Compound	Space group	Case	Theory	Remark	A_iso(⁷⁵As) [MHz]	Axial hyperfine interaction parameter b for ⁷⁵As (where A∥ = a + 2b) [MHz]
zinc-blende GaAs	F4̄3m, #216	defect pair of a Ga vacancy and a H interstitial, charge -1, spin 1/2, about Cs symmetry, nucleus: As with 4 Ga at 2.45 to 2.49 Å, 4.16 Å from the atom with the most spin, mean of 2 alike	r²SCAN on HSE06 geometries	probably depends on the cell's size; the isotropic part lacks core polarization; in a test radical the isotropic part was over 25% off the all-electron value	20.6	16.3